Zr4PdZn [I422] by r²SCAN → states at the Fermi level per eV per atom of its element (Zr 4d) 1.13, states at the Fermi level per eV per atom of its element (Pd 4d) 0.15, states at the Fermi level per eV per atom of its element (Zn 3d) 0.024
SrCePd2Sn4 [Amm2] by r²SCAN → states at the Fermi level per eV per atom of its element (Sr 4d) 0.25, states at the Fermi level per eV per atom of its element (Ce 5d) 0.53, states at the Fermi level per eV per atom of its element (Ce 4f) 0.44, states at the Fermi level per eV per atom of its element (Pd 4d) 0.20, states at the Fermi level per eV per atom of its element (Sn 5s) 0.049, states at the Fermi level per eV per atom of its element (Sn 5p) 0.28
Ba3RhPd [P2_1/m] by r²SCAN → states at the Fermi level per eV per atom of its element (Ba 5d) 0.52, states at the Fermi level per eV per atom of its element (Rh 4d) 0.56, states at the Fermi level per eV per atom of its element (Pd 4d) 0.068
Nb3Mo4 [I4/mmm] by r²SCAN → states at the Fermi level per eV per atom of its element (Nb 4d) 0.36, states at the Fermi level per eV per atom of its element (Mo 4d) 0.49
Zr3CuAu2Al3 [P-62m] by r²SCAN → states at the Fermi level per eV per atom of its element (Zr 4d) 0.73, states at the Fermi level per eV per atom of its element (Cu 3d) 0.086, states at the Fermi level per eV per atom of its element (Au 5d) 0.12, states at the Fermi level per eV per atom of its element (Al 3p) 0.16
ScCuIn5 [P4/mmm] by r²SCAN → states at the Fermi level per eV per atom of its element (Sc 3d) 0.68, states at the Fermi level per eV per atom of its element (Cu 3d) 0.12, states at the Fermi level per eV per atom of its element (In 5s) 0.11, states at the Fermi level per eV per atom of its element (In 5p) 0.23
Sc4Mg3Bi [C2/m] by r²SCAN → states at the Fermi level per eV per atom of its element (Sc 3d) 1.17, states at the Fermi level per eV per atom of its element (Bi 6s) 0.009, states at the Fermi level per eV per atom of its element (Bi 6p) 0.17
SrBi4Cu3O12 [Im-3] by r2SCAN+U → states at the Fermi level per eV per atom of its element (Sr 4d) 0.004, states at the Fermi level per eV per atom of its element (Bi 6s) 0.14, states at the Fermi level per eV per atom of its element (Bi 6p) 0.024, states at the Fermi level per eV per atom of its element (Cu 3d) 0.089, states at the Fermi level per eV per atom of its element (O 2p) 0.12
MgPtAgZn [F-43m] by r²SCAN → states at the Fermi level per eV per atom of its element (Pt 5d) 0.22, states at the Fermi level per eV per atom of its element (Ag 4d) 0.040, states at the Fermi level per eV per atom of its element (Zn 3d) 0.006
Ba5As9 [Fdd2] by r2SCAN+rVV10 → states at the Fermi level per eV per atom of its element (Ba 5d) 0.14, states at the Fermi level per eV per atom of its element (As 4s) 0.005, states at the Fermi level per eV per atom of its element (As 4p) 0.25
Tb2Mn3Si5 [P4/mnc] by r²SCAN → states at the Fermi level per eV per atom of its element (Tb 5d) 0.38, states at the Fermi level per eV per atom of its element (Mn 3d) 0.69, states at the Fermi level per eV per atom of its element (Si 3p) 0.14
tetragonal U3Si by r²SCAN → states at the Fermi level per eV per atom of its element (U 6d) 0.28, states at the Fermi level per eV per atom of its element (U 5f) 1.68, states at the Fermi level per eV per atom of its element (Si 3p) 0.12
Ag2Ru2O7 [Fd-3m] by r²SCAN → states at the Fermi level per eV per atom of its element (Ag 4d) 0.32, states at the Fermi level per eV per atom of its element (Ru 4d) 0.43, states at the Fermi level per eV per atom of its element (O 2p) 0.23
Zr2Nb2Rh [I4/mmm] by r²SCAN → states at the Fermi level per eV per atom of its element (Zr 4d) 0.84, states at the Fermi level per eV per atom of its element (Nb 4d) 0.98, states at the Fermi level per eV per atom of its element (Rh 4d) 0.44
MgRh5Zn4 [P4/mmm] by r²SCAN → states at the Fermi level per eV per atom of its element (Rh 4d) 0.71, states at the Fermi level per eV per atom of its element (Zn 3d) 0.023
LuCuIn [P-62m] by r²SCAN → states at the Fermi level per eV per atom of its element (Lu 5d) 0.49, states at the Fermi level per eV per atom of its element (Lu 4f) 0.001, states at the Fermi level per eV per atom of its element (Cu 3d) 0.058, states at the Fermi level per eV per atom of its element (In 5s) 0.020, states at the Fermi level per eV per atom of its element (In 5p) 0.26
Y2ScAl6 [P6/mmm] by r²SCAN → states at the Fermi level per eV per atom of its element (Y 4d) 0.61, states at the Fermi level per eV per atom of its element (Sc 3d) 0.75, states at the Fermi level per eV per atom of its element (Al 3p) 0.19
Sc5PtAu2 [Pbam] by r²SCAN → states at the Fermi level per eV per atom of its element (Sc 3d) 0.89, states at the Fermi level per eV per atom of its element (Pt 5d) 0.064, states at the Fermi level per eV per atom of its element (Au 5d) 0.084
ZrTaAu [P4/nmm] by r²SCAN → states at the Fermi level per eV per atom of its element (Zr 4d) 0.90, states at the Fermi level per eV per atom of its element (Ta 5d) 0.94, states at the Fermi level per eV per atom of its element (Au 5d) 0.076
V5Al8 [Cm] by r²SCAN → states at the Fermi level per eV per atom of its element (V 3d) 0.75, states at the Fermi level per eV per atom of its element (Al 3p) 0.14
Ba2Pt4In3Sb [P-4m2] by r²SCAN → states at the Fermi level per eV per atom of its element (Ba 5d) 0.32, states at the Fermi level per eV per atom of its element (Pt 5d) 0.20, states at the Fermi level per eV per atom of its element (In 5s) 0.089, states at the Fermi level per eV per atom of its element (In 5p) 0.41, states at the Fermi level per eV per atom of its element (Sb 5s) 0.034, states at the Fermi level per eV per atom of its element (Sb 5p) 0.28
GdCuIn [P-62m] by r²SCAN → states at the Fermi level per eV per atom of its element (Gd 5d) 0.71, states at the Fermi level per eV per atom of its element (Gd 4f) 0.041, states at the Fermi level per eV per atom of its element (Cu 3d) 0.079, states at the Fermi level per eV per atom of its element (In 5s) 0.020, states at the Fermi level per eV per atom of its element (In 5p) 0.33
CeIr2Sn2 [P4/nmm] by r²SCAN → states at the Fermi level per eV per atom of its element (Ce 5d) 0.56, states at the Fermi level per eV per atom of its element (Ce 4f) 0.51, states at the Fermi level per eV per atom of its element (Ir 5d) 0.37, states at the Fermi level per eV per atom of its element (Sn 5s) 0.033, states at the Fermi level per eV per atom of its element (Sn 5p) 0.30
Cu3Au3Zn [P6_3/m] by r²SCAN → states at the Fermi level per eV per atom of its element (Cu 3d) 0.097, states at the Fermi level per eV per atom of its element (Au 5d) 0.066, states at the Fermi level per eV per atom of its element (Zn 3d) 0.005